Calculated properties

Formula, System, Theory, Remark, Forward activation energy [eV], Barrier height for the reverse reaction [eV], Reaction energy (negative = exothermic) [eV]
SiO2 on Si(001) (model 3), "Si dangling bond (backed by three Si, a model of the Pb1 centre) near the interface, 1.0 Å into the Si from interface 1, total charge 0, reaction: Si• + H2 → Si-H + H", r2SCAN+rVV10, one path at one site in one model; the same calculation in HSE06 missed its lab check, 1.22, 0.08, 1.14
an O vacancy near the interface of SiO2 on the polar faces of 4H-SiC, "5.2 Å into the amorphous SiO2 from interface 1, the Si face, (0001), of 4H-SiC against SiO2, total charge 0, reaction: Si-Si + HF → Si-F + H-Si", r2SCAN+rVV10, one path at one site in one model; not checked against measurements, 1.45, 3.74, -2.29